{"compound": "Al1 As4 Ga4 N1", "space_group": "P1", "method": "GGA-PBEsol", "remark": "doubtful", "total (electronic + ionic) dielectric constant": 16.0}
{"compound": "K1 Nb1 O6 Sc2", "space_group": "R3", "system": "at the lattice parameters of KLu2NbO6", "method": "GGA-PBEsol", "total (electronic + ionic) dielectric constant": 26.0}
{"compound": "Cs5 K3 S2 Se2", "space_group": "Cm", "method": "r²SCAN", "total (electronic + ionic) dielectric constant": 6.7}
{"compound": "Ba4AsSbBr2", "space_group": "P2/m", "method": "r²SCAN", "remark": "doubtful", "total (electronic + ionic) dielectric constant": 14.0}
{"compound": "Ba2 Nb2 O7", "space_group": "C2/m", "system": "uniaxial strain ε = +1.5% along [010]", "method": "GGA-PBEsol", "total (electronic + ionic) dielectric constant": 8.6}
{"compound": "B2 Br1 Cl1 O6 Sr4", "space_group": "P3m1", "system": "at the lattice parameters of Ba4B2O6BrCl", "method": "r2SCAN+D3(BJ)-ATM", "total (electronic + ionic) dielectric constant": 13.3}
{"compound": "Br3 Cl1 K1 O1 V1", "space_group": "P1", "system": "under biaxial strain of +1.5% in the (001) plane, other dimensions fixed", "method": "r²SCAN", "remark": "doubtful", "total (electronic + ionic) dielectric constant": 6.9}
{"compound": "Al2 Ga1 N3", "space_group": "Imm2", "method": "GGA-PBEsol", "total (electronic + ionic) dielectric constant": 9.1}
{"compound": "O3 Pb1 Sn1", "space_group": "R-3", "system": "at 6 GPa", "method": "GGA-PBEsol", "total (electronic + ionic) dielectric constant": 15.5, "observed": "O3 Pb1 Sn1 (phase not stated) at ambient pressure: static permittivity 12 (ceramic, 293 K, at 1 MHz, high dielectric loss)"}
{"compound": "Al5 As3 P2", "space_group": "I-4m2", "method": "r²SCAN", "total (electronic + ionic) dielectric constant": 9.9}
{"compound": "At2 Cs1 Fr1", "space_group": "P4/mmm", "system": "ε_biax = +0.8% in the (001) plane", "method": "GGA-PBEsol", "total (electronic + ionic) dielectric constant": 8.4}
{"compound": "reidite (ZrSiO4)", "system": "at 10 GPa", "method": "GGA-PBEsol", "total (electronic + ionic) dielectric constant": 15.2, "observed": "ZrSiO4 (tetragonal, I41/amd) at ambient pressure: static permittivity 12"}
{"compound": "Hg1 O8 W2 Zn3", "space_group": "P1", "system": "uniaxial strain ε = +1.2% along [001]", "method": "r²SCAN", "total (electronic + ionic) dielectric constant": 18.7}
{"compound": "As1 In1 O4", "space_group": "I-4", "method": "GGA-PBEsol", "total (electronic + ionic) dielectric constant": 5.7}
{"compound": "B2 O6 Pt1 Sr1", "space_group": "R-3", "method": "GGA-PBEsol", "total (electronic + ionic) dielectric constant": 8.7}
{"compound": "B2 Ga1 In1 N4", "space_group": "I-42m", "method": "GGA-PBEsol", "total (electronic + ionic) dielectric constant": 13.6}
{"compound": "S5 Se1 Zn6", "space_group": "P31m", "method": "GGA-PBEsol", "total (electronic + ionic) dielectric constant": 9.1}
{"compound": "Au1 Ca1 F5", "space_group": "P-1", "system": "ε_biax = -1% in the (001) plane", "method": "GGA-PBEsol", "total (electronic + ionic) dielectric constant": 7.8}
{"compound": "Ba2 Mg1 O6 Se1", "space_group": "Fm-3m", "method": "GGA-PBEsol", "remark": "doubtful", "total (electronic + ionic) dielectric constant": 16.7}
{"compound": "ZnSe", "space_group": "P3m1", "system": "+3% biaxial strain in the (0001) plane, other dimensions held", "method": "r²SCAN", "total (electronic + ionic) dielectric constant": 10.3, "observed": "unstrained ZnSe (F-43m): static permittivity 9.2 (300 K)"}
{"compound": "Cs1 F6 Hf1 Li1", "space_group": "P312", "method": "r²SCAN", "total (electronic + ionic) dielectric constant": 5.8}
{"compound": "Ba6 S1 Se3 Te2", "space_group": "C2/m", "method": "r²SCAN", "total (electronic + ionic) dielectric constant": 13.3}
{"compound": "Hg1 S2 Zn1", "space_group": "Pmc21", "method": "GGA-PBEsol", "remark": "doubtful", "total (electronic + ionic) dielectric constant": 13.7}
{"compound": "Cl2 Pb3 S2", "space_group": "C2/m", "method": "r²SCAN", "total (electronic + ionic) dielectric constant": 42.1}
{"compound": "Rb2 Se4 Ta1 Tl1", "space_group": "I-42m", "method": "r²SCAN", "total (electronic + ionic) dielectric constant": 11.1}
{"compound": "columbite TiO2", "system": "ε_biax = -1% in the (001) plane", "method": "r²SCAN", "total (electronic + ionic) dielectric constant": 63.2, "observed": "unstrained TiO2 (rutile, P42/mnm): static permittivity 100 (298 K)"}
{"compound": "Na2BeGeSe3S", "space_group": "P1", "system": "+0.75% biaxial strain in the (001) plane", "method": "r²SCAN", "total (electronic + ionic) dielectric constant": 9.4}
{"compound": "C3 Cd1 N6 Zn2", "space_group": "C2/m", "method": "r²SCAN", "total (electronic + ionic) dielectric constant": 15.2}
{"compound": "Au1 La2 Li1 O2 Te2", "space_group": "P-4m2", "system": "ε_biax = +0.75% in the (001) plane", "method": "GGA-PBEsol", "remark": "doubtful", "total (electronic + ionic) dielectric constant": 21.4}
{"compound": "As2 Mg1 Si1", "space_group": "Pna21", "method": "r2SCAN+D3(BJ)", "total (electronic + ionic) dielectric constant": 10.6}
{"compound": "As1 Lu1 O8 V1 Y1", "space_group": "I-4m2", "method": "r²SCAN", "total (electronic + ionic) dielectric constant": 10.4}
{"compound": "Al6PAs3Sb2", "space_group": "P-4m2", "method": "GGA-PBEsol", "remark": "doubtful", "total (electronic + ionic) dielectric constant": 12.2}